Formula  Space group  Case  Theory  D(E) averaged from about 0.2 eV below to about 0.2 eV above E_F [states/eV per atom]  Strain-induced change in total energy [meV per atom]  Average in-plane normal stress (+ tensile, − compressive) [GPa]
rhombohedral Bi3S4  R-3m, #166  (0001) in-plane biaxial strain of +1.6%  HSE06+D3(BJ)  0.296  4.231  1.600